First-principles data

## tetragonal NiRuGe4 (I4/mcm), 99Ru Mössbauer spectrum
r²SCAN results
Ru Mössbauer isomer shift with respect to ruthenium metal: -0.40 mm/s
signed quadrupole coupling constant (QCC) of Ru: 0.08 mm/s
principal EFG component Vzz at the Ru site: 0.99 ×10²¹ V/m²
electric field gradient asymmetry η at the ruthenium nucleus: 0.00